When Sc6SeS5(10-1) surface (space group C2/m, no. 12) is calculated with r²SCAN, the adsorption energy of the undissociated NH3 molecule with the r²SCAN meta-GGA is -0.96 eV. We ran HSE06 on Bi2O2Se (space group I4/mmm, no. 139) and found that its theoretical smallest direct band-gap energy Eg,dir is 2.19 eV and its theoretical band-gap energy (incl. SOC) is 0.86 eV. When ScIn15Te8Se16 (space group Cm, no. 8) is calculated with HSEsol, the theoretical band-gap energy (incl. SOC) is 2.06 eV, the calculated density is 4.94 g/cm^3 and the formation energy with respect to competing phases is 32 meV/atom. When the (22-1) surface plane of AgSn2Se3 (silver tin selenide) (space group C2/m, no. 12) is calculated with r2SCAN+rVV10, the surface energy γ is 0.45 J m-2. We ran r²SCAN on VSe (vanadium selenide) (space group P6_3/mmc, no. 194) and found that its E_f is -1.06 eV per atom. When Ni5Al6 intermetallic (space group Immm, no. 71) is calculated with r²SCAN, the majority-minus-minority spin polarisation of the current is 0.00 %, the minimum plasma frequency over all directions is 4.36 eV, the max. eigenvalue of the ωp tensor is 5.55 eV, the ρλ is 11.4 10⁻¹⁶ Ω m², the minimum ρλ over the transport axes is 9.6 10⁻¹⁶ Ω m² and the ρλ figure of merit along the least favorable axis is 14.2 10⁻¹⁶ Ω m². When TaSn2 intermetallic (space group P6_222, no. 180) is calculated with r²SCAN, the calculated density is 11.27 g/cm^3, the formation energy with respect to competing phases is 169 meV/atom, the atomisation energy per atom is 4.69 eV per atom and the DOS at the Fermi level is 0.57 per eV per atom. When Tb2FeSi2 (terbium iron silicide) (space group C2/m, no. 12) is calculated with r2SCAN+rVV10 (remark: 4f moments left out), the net magnetic moment μ is 0.00 Bohr magnetons per atom.